First-principles data

GGA-PBE run on Pt2Mo-type MoNi2 finished: electronic density of states near the Fermi level (within about 0.2 eV) = 0.742 states/eV per atom, average Fermi velocity = 3.734 10⁵ m/s